Experiment gives GaInP2 (phase not stated) a band gap of 1.83 eV (p-type layer in tandem cell). Within HSE06, GaInP2 in R-3m is found to have a calculated width of the largest electronic gap close to EF of 0.634 eV and a calculated E_gap (HOMO-LUMO) of 0.634 eV.

CaSbO4 (110) in P-1 (11.4-Å-thick slab) was studied in HSE06, where its ionization potential (IP) equals 7.32 eV.

CaSrBa2 (110) in F-43m (9.9-Å-thick slab) was studied in PBEsol, where its calculated energy band gap equals 0.00 eV.

Cadmium at the magnesium position (next to 1 Ca and 11 Mg) in Mg8Ca in I4/mmm (sublattice concentration 1/24) was studied in r2SCAN+D3(BJ), where its substitution energy E_sub equals -0.30 eV.

Within PBEsol, Pt3TaMg2 (110) in P4/mmm (8.1-Å-thick slab) is found to have a specific surface energy of 1.99 J m-2.

A neutral native silicon interstitial in PtMg2BaSi in I4mm (25-atom supercell) was studied in PBEsol (remark: doubtful: the average over energy may be far from the value at the Fermi level itself, and can even change the other way), where its D(E) averaged from about 0.4 eV below to about 0.4 eV above EF equals 0.419 states/eV per atom.

Li2MgSiS4 in I-42m was studied in r2SCAN, where its mh* (harmonic average over directions) equals 1.502 m_0, its modulus of rigidity (Hill average) equals 21.26 GPa, its isotropic Young's modulus in the Voigt–Reuss–Hill (VRH) scheme equals 55.34 GPa, its elastic stiffness constant C11 equals 71.14 GPa, its elastic stiffness constant C12 equals 44.91 GPa and its elastic stiffness constant C13 equals 34.36 GPa.

Within HSE06, a neutral vacancy on the oxygen sublattice (site 3 of 3) in Al4CaSrO8 in Imm2 (42-atom cell, μi = μi(pure element)) is found to have an energy of formation of 6.30 eV.

Within HSEsol, a neutral vacancy on the gallium sublattice (5-fold site) in Ga3Pt4La2Si in C222 (30-atom supercell) is found to have a D(E) averaged from about 0.4 eV below to about 0.4 eV above EF of 0.404 states/eV per atom.

Within r2SCAN, a neutral vacancy on the zinc sublattice in ZnBeS2 in Pna21 (32-atom supercell) is found to have an average outward movement of the atoms coordinating the defect site of 0.010 Å and a greatest distance moved by any host atom of 0.068 Å.

Within HSE12s, Y2MgSe3 (001) in I4/mmm (8.6-Å-thick slab) (remark: doubtful: it includes the strain energy of another functional's geometry) is found to have a specific surface energy of 0.84 J m-2.

Within rVV10, Pd2LaMg2 (100) in I4/mmm (10.3-Å-thick slab) is found to have a workfunction of 3.73 eV.